B at the Σ11 (113)[1-10] symmetric tilt grain boundary in fcc Cu, most stable site, one solute atom per 0.85 nm² | r²SCAN | minimum B-Cu distance from the solute: 2.01 Å | q_Bader of the B solute: -0.34 e | Voronoi atomic volume of segregated B: 7.7 Å^3